DFT results

Crystal & Space group & Method & Polycrystalline Poisson's ratio ν (Hill average) & Isotropic aggregate V$_{P}$ [km/s] & Speed of sound (shear waves, polycrystal) [km/s] & Debye temperature Θ$_{D}$ from the average sound velocity [K] \\
\hline
NiCu & Pmma, No. 51 & HSE06 & 0.334 & 5.231 & 2.612 & 390.5 \\
GaCoRuZr & F$\bar{4}$3m, No. 216 & PBEsol & 0.305 & 5.874 & 3.111 & 426.8 \\